Calculated properties

Ni2AsTe (space group P-6m2)
functional: r2SCAN
cell volume per atom: 16.2 Å³ per atom

Li8YO6 (space group R-3)
functional: HSE06
calculated band-gap energy: 0.00 eV